Crystal  Space group  System  Functional  Remark  Result
Ba24ZrMo7O48  P1  -  r²SCAN  the magnetic order is undecided  magnetization M 0.03 μB/atom
Lu6In5SbO18  Cm  carriers: both  HSE06 with spin-orbit coupling where it matters, over all directions  -  CBM effective mass 0.88 m₀
Y12Ni6Pb  Im-3  -  r2SCAN+rVV10  -  crystallographic density Dx 5.90 g cm⁻³; decomposition energy (negative if stable) -7 meV per atom; cohesive energy (E_coh) 4.82 eV atom⁻¹; DOS at EF 0.84 per eV per atom
Al15Ge16WO48  P312  -  HSE06  -  theoretical E_gap 1.67 eV
MnSnI4  C2/m  -  r2SCAN+U  -  E_form -0.68 eV atom⁻¹
V3Cr3Ge2  R32  NM calculation  r²SCAN  -  cell volume per atom 12.4 Å3/atom
Y4Rh9Si5  R-3m  (0001) slab  r²SCAN  -  r²SCAN adsorption energy of H2O -1.06 eV; r²SCAN adsorption energy of NH3 -1.11 eV; r2SCAN adsorption energy difference (H2O minus NH3) 0.058 eV
NiGeO3  R-3  (0001) surface  r2SCAN+U+rVV10  -  γ_surf 1.30 J/m2
LaB3O6  C2/c  (10-1) slab  HSE06, as a correction to r2SCAN  -  HSE06 electron affinity 0.38 eV; E_vac − E_VBM (HSE06) 7.72 eV
Gd2AgO4  Cmce  -  r²SCAN  the magnetic order is undecided  energy by which FM order is favored over the best competing order -4.3 meV per magnetic atom
Mn3FeGe2  Amm2  -  r2SCAN+rVV10  -  modulus of elasticity in shear 54 GPa; Young modulus 138 GPa
Gd3GaO  Pm-3m  -  r²SCAN  -  maximum magnetic moment on an individual atom 7.01 Bohr magnetons; Js 0.00 T; magnitude of the spin polarization at the Fermi level 0.00 %; energy by which FM order is favored over the best competing order -24 meV per magnetic atom
ordered Cd0.8Zn0.2Se  I-4m2  -  r2SCAN+rVV10  -  modulus of elasticity in shear 16 GPa; Young modulus 45 GPa
Hf2Al3C4  P63/mmc  -  r²SCAN  -  crystallographic density Dx 7.66 g cm⁻³; decomposition energy (negative if stable) 0 meV per atom; cohesive energy (E_coh) 6.64 eV atom⁻¹; DOS at EF 0.09 per eV per atom
Mg2Ru5B4  Pbam  (120) slab  r²SCAN  -  γ_surf 2.40 J/m2
Cd3TeS2  Fdd2  -  evGW0  -  theoretical E_gap 2.03 eV